Calculated properties

crystal	case	method	remark	result
an α-In2Se3-type monolayer of Ga2SSe2 (Se-Ga-S-Ga-Se from the bottom)	relaxed from a polar start, fourfold metal below and sixfold above	GGA-PBEsol	not checked against measurements	lattice parameter 3.726 Å; thickness between the outermost atomic planes 6.10 Å; out-of-plane offset of the central anion from the metals' mean height, positive upward 0.357 Å; vertical 2D polarization (up is positive) -11.48 pC/m; ΔV (vacuum above minus vacuum below) -1.296 V
bilayer of boron phosphide on MoSSe (Se-Mo-S from the bottom) sliding from AbA Ba to AbA Cb stacking	sites labeled bottom to top, uppercase for anions and lowercase for cations, strained to the same lattice parameter	rev-vdW-DF2	not checked against measurements	lattice parameter 3.218 Å; change in electrostatic potential difference across the slab (vacuum above minus vacuum below) 158.1 mV; reversible 2D polarisation P⊥ (half the absolute change in perpendicular dipole moment per unit area) 0.700 pC/m